Simulation summary

r²SCAN-L predicts that orthorhombic Mo3WTa4 [No. 69] has a density of states within about 0.4 eV of the Fermi level of 0.811 states/eV per atom.
M05 gives trigonal ScGeIO6 [No. 149] (keeping the ScPbIO6 lattice) a computed smallest direct gap of 4.451 eV and a median energy of the optical transitions of 9.366 eV.
SevenNet-l3i5 (machine-learned potential) predicts that monoclinic Cr3Mo2C2 [No. 12] (+1.2% uniaxial strain parallel to [100]) has an energy relative to the unstrained cell of 1.183 meV/atom and a uniaxial stress, positive in tension of 2.924 GPa.
PBEsol gives triclinic InScTeS5 [No. 1] a density of 3.400 g/cm³, a mean distance to the nearest neighbour of 2.413 Å, a lattice constant a of 6.528 Å, a lattice constant b of 6.607 Å, a lattice constant c of 6.684 Å and a mean distance from the Sc site to its 4 nearest neighbours of 2.494 Å.